Computed values

LAK ΔSCF on r2SCAN geometries run on amorphous InGaZnO4 of low density (4.75 g/cm³), Zn atom (neighbours O at 1.90, 1.91, 1.92 and 2.21 Å; nearest metal Zn at 2.91 Å), defect-free, quenched sample 2 (remark: not checked against measurements; a learned potential made the glass) finished: Zn 2p core-level shift (CLS) from the mean Zn binding energy in the pristine film = -0.21 eV